Simulation summary

Ge2H6 adsorbed on amorphous SiO2 with 4.1 OH per nm² (1.45 nm² cell) was studied in r2SCAN+rVV10 (remark: one patch of a glass that a learned potential made; the slab has a lower form), where its closest H···H contact between the adsorbed molecule and the surface equals 1.80 Å and its Bader charge of the adsorbate equals 0.05 e.

Within r2SCAN on HSE06 geometries, the point defect Fe_{Si} in 4H-carborundum (P6_3mc) (4H polytype, charge +2, spin 1, on the hexagonal site of Si, about C3v symmetry, nucleus: Si with 4 C at 1.87 to 1.93 Å, 3.11 Å from the atom with the most spin, mean of 3 alike) (remark: may be spin-contaminated) is found to have a Voronoi spin population of the atom of 0.013 electrons.

Within RPBE + transition-state theory with r2SCAN vibrations, Lu on Al's site paired with one Al vacancy in Al2 Lu1 (Fd-3m) (remark: the same calculation in r2SCAN missed its lab check on diffusion in compounds) is found to have a log10 Dd (Dd in cm²/s, diffusivity of the defect itself, T = 300 °C) of -11.7.

CaTiO3 (perovskite, 8 f.u. cell, 6 Y in place of Ca, 6 Al in place of Ti) (one quasi-random supercell, stress: none, space group: Pm, pseudocubic axes: a ≤ b ≤ c) was studied in DFT-LDA (remark: the same calculation in PBEsol on the r2SCAN+rVV10 structure missed its lab check), where its high-frequency dielectric constant along a equals 4.56, its ε∞ (E ∥ b) equals 4.60 and its ε∞ (E ∥ c) equals 4.51.

Within r2SCAN on HSE06 geometries, the point defect As_{N} in wurtzite gallium mononitride (P6_3mc) (charge +1, spin 1/2, about C1 symmetry, nucleus: Ga with 3 N at 1.92 to 1.93 Å and 1 As at 2.28 Å, 2.28 Å from the atom with the most spin) (remark: the isotropic part lacks core polarization; in a test radical the isotropic part was over 25% off the all-electron value) is found to have an isotropic hf interaction constant a of ⁶⁹Ga of -47.5 MHz and an axial hyperfine coupling constant b of ⁶⁹Ga (with A∥ = a + 2b) of 1.41 MHz.

An O atom (bonded to 2 In and 1 Ga; 2.40 Å from the defect) at an O vacancy (charge 0; the missing O was bonded to 1 In and 2 Ga; nearest metals In at 1.6 Å, Ga at 1.7 Å, Ga at 2.9 Å, In at 3.1 Å and Zn at 3.4 Å) in amorphous multicomponent oxide with In, Ga and Zn cations in a mole ratio of 1:2:1 was studied in HSE06 on r2SCAN geometries (remark: such values missed their lab check; a learned potential made the glass; includes a lasting rearrangement of the glass), where its electric quadrupole coupling constant C_Q of the O-17 nucleus equals -4.05 MHz.

the SiIOCH(CH2N(CH3)2)(CH3) adsorbate on Si-terminated NiSi2(111) was studied in rev-vdW-DF2, where its shortest adsorbate-to-substrate N–Si bond distance equals 2.14 Å, its shortest Si(adsorbate)–Si(surface) bond length equals 2.39 Å, its shortest adsorbate-to-substrate Si–Ni bond distance equals 2.72 Å, its longest C-C bond length in the adsorbate equals 1.54 Å, its longest C–N bond in the adsorbed species equals 1.51 Å and its d_C–O of the adsorbed species equals 1.45 Å.

An N atom (bonded to 2 C and Hf; one of 2 alike) of intact adsorbed Hf(NMe2)4 on bare, unpassivated (-111) surface of the monoclinic polymorph of HfO2 (θ = 0.76 nm⁻²) was studied in PBEsol ΔSCF on r2SCAN+rVV10 geometries (remark: not checked against measurements), where its shift of the nitrogen 1s binding energy from that of nitrogen bonded to 2 C and one Hf in tetrakis(dimethylamino)hafnium vapour equals -0.55 eV.

Within r2SCAN+rVV10 on rescaled rev-vdW-DF2 geometries, Al/Rh-terminated RhAl(110) with one Rh atom 0.2 Å below the surface replaced by In (In displaced from the lattice site after relaxation) (remark: the same calculation in rev-vdW-DF2 missed its lab check on pure metals) is found to have a substitutional impurity formation energy (μ_In set by gaseous InH3 minus 3/2 H2, μ_Rh by bulk solid Rh) of -1.08 eV and an impurity segregation energy, E(this site) − E(same site type 4.3 Å deep) of -3.13 eV.

Silver diffusing by the vacancy mechanism in nickel monoaluminide (Pm-3m) (substitutional on the Ni site, paired with V_Ni) was studied in r²SCAN, where its net atomic charge of Ag from Bader analysis, lowest-energy state equals -1.63 e, its magnetic moment of Ag in the lowest-energy state equals 0.0 μB, its defect relaxation volume in the ground state equals 5.1 Å3, its d_min(Ag-Al) in the lowest-energy configuration equals 2.57 Å and its d_min(Ag-Ni) in the lowest-energy configuration equals 2.85 Å.

The point defect Sb_{Mo} in 2H-moly disulfide (P6_3/mmc) was studied in r2SCAN+rVV10 with HSE06 band edges (remark: this method missed its lab check), where its charge-state transition level (0/-) referenced to the VBM equals 0.33 eV and its charge-state transition level (0/-) under the CBM equals 1.15 eV.

Within LC-ωPBE-D3(BJ)/SMD//B3LYP-D4, the solution reaction HCl + Hf(OH)3(NHHf(OH)3) → Hf(OH)3(NH2) + HfCl(OH)3 (solvent: water) (1 molar in pure water, molecules treated as undissociated, explicit solvent omitted) (remark: checked against only a few measurements) is found to have a ΔrG(25 °C) of -99.0 kJ/mol.

A C atom (bonded to 3 C) of intact adsorbed benzaldehyde on amorphous Al2O3 with 7.2 OH per nm² (coverage 0.90 per nm²) was studied in r2SCAN+rVV10 (remark: one small patch, and a learned potential made the glass; the surface is metastable, as it has a lower form), where its C-C bond length (min) equals 1.40 Å, its largest bond length d(C–C) equals 1.44 Å and its z coordinate relative to the highest non-hydrogen atom of the slab without adsorbate equals 0.7 Å.

a gallium dangling bond back-bonded to three nitrogen atoms near the interface of Al2O3 with the (0001) surface of Al0.25Ga0.75N (0.9 Å into the Al0.25Ga0.75N from interface 1, the Ga face, (0001), of Al0.25Ga0.75N against Al2O3, total charge 0, reaction: Ga• + HF → Ga-F + H) was studied in LC-ωPBE (remark: one path at one site in one model; the released atom ends up bonded, not free; not checked against measurements), where its ETS − EFS equals 0.65 eV.

The point defect W_{i} in ordered InAs0.25P0.75 (P-43m) (ordered alloy) was studied in r2SCAN+rVV10 with HSE06 band edges (remark: a lower state may be missing), where its zero-phonon line for hole capture in charge state +1 equals 0.75 eV, its lattice relaxation energy for hole capture by the +1 charge state equals 0.24 eV, its mean phonon energy ħω for hole capture at q = +1 equals 25 meV, its lower bound on the Huang–Rhys factor S for hole capture in charge state +1 equals 9.5, its ΔEb (classical, nonradiative hole capture, q = +1) equals 0.27 eV and its spectral width of the emission at room temperature (h⁺ capture, initial q = +1) equals 0.27 eV.

Within LAK on r2SCAN geometries, a Zn atom (bonded to 4 O; to 5 O without the defect; 2.65 Å from the defect) at an O vacancy holding one H (charge +1; as H on metal; the missing O was bonded to 1 Ga and 3 Zn; nearest metals Ga at 1.9 Å, Zn at 2.1 Å, Zn at 2.7 Å, Zn at 3.3 Å and Zn at 3.4 Å) in low-density amorphous InGaZnO4 (5.53 g/cm³) (remark: such values missed their lab check; a learned potential made the glass) is found to have a ⁶⁷Zn NQCC (C_Q) of 40.3 MHz.